Formula  Space group  Case  Method  Remark  Isotropic ²⁷Al hyperfine coupling a [MHz]  Axial ²⁷Al hyperfine coupling b (A∥ = a + 2b) [MHz]
θ-aluminum oxide  C2/m  Al vacancy complexed with an O vacancy, charge 0, spin 1/2, on the Al site with 4 O at a mean 1.77 Å and the O site with 3 Al at a mean 1.83 Å, about Cs symmetry, nucleus: Al with 4 O at 1.75 to 1.81 Å, 3.13 Å from the atom with the most spin, mean of 2 alike  PBEsol on HSE06 geometries  the isotropic part lacks core polarization  -1.21  0.49
AlN (aluminum nitride)  -  C interstitial defect, charge 0, spin 1, about Cs symmetry, nucleus: Al with 4 N at 1.87 to 1.90 Å, 4.59 Å from the atom with the most spin, mean of 2 alike  r2SCAN on HSE06 geometries  the ground state is unsure; the isotropic part lacks core polarization  5.90  0.48
monoclinic hafnia  -  Al incorporated on the Hf sublattice complexed with N incorporated on the O sublattice, charge +1, spin 1/2, on the O site with 3 Hf at a mean 2.08 Å, about C1 symmetry, nucleus: Al with 4 O at 1.86 to 1.89 Å and 1 N at 1.88 Å, part of the defect, 1.88 Å from the atom with the most spin  r2SCAN on HSE06 geometries  this charge is never the stable one; the isotropic part lacks core polarization  -30.6  1.07
alpha-quartz silica  -  Al incorporated on the Si sublattice complexed with Al incorporated on the Si sublattice, charge -1, spin 1/2, about C1 symmetry, nucleus: Al with 4 O at 1.70 to 1.82 Å, part of the defect, 1.82 Å from the atom with the most spin  DD-PBE0 on HSE06 geometries  the isotropic part lacks core polarization  -24.9  1.18
InGaZnO4  P2/m  Al on Ga's site next to a vacancy of Zn, Ga and Zn ordered in rows, charge -1, spin 1/2, about C1 symmetry, nucleus: Al with 5 O at 1.81 to 1.99 Å, part of the defect, 3.98 Å from the atom with the most spin  HSE  this charge is never the stable one; the isotropic part lacks core polarization  -0.21  0.27
rutile titanium dioxide  -  Al incorporated on the Ti sublattice, charge +1, spin 1, about Cs symmetry, nucleus: Al with 6 O at 1.87 to 1.95 Å, part of the defect, 1.95 Å from the atom with the most spin  HSE  the isotropic part lacks core polarization  -19.3  -0.58